DFT results

- LuB2/3C-SiC(001): r2SCAN with HSE06 band edges (remark: this method failed its lab check) electron barrier 0.41 eV, hole barrier 1.81 eV
- a-LaPO4 on a GaN substrate: r2SCAN with hybrid band edges (remark: a learned potential made the glass; this method failed a lab check: barrier for electrons) electron barrier 3.285 eV